Calculated properties

Within HSE06, monoclinic Ag6Te2Se (C2/m, monoclinic) is found to have a computed E_g^SOC of 0.00 eV.
Within r²SCAN+rVV10, trigonal CIPSe (P-31c, trigonal) is found to have an ab-plane effective electron mass of 0.16 m0 and an electron effective mass along c of 0.34 m0.